Q: What does PET-OMat-S+D3(BJ) (machine-learned potential) give for Hg₇S₂Se₂Te₃ (R3m, No. 160)?
A: The energy of formation is -0.11 eV/atom.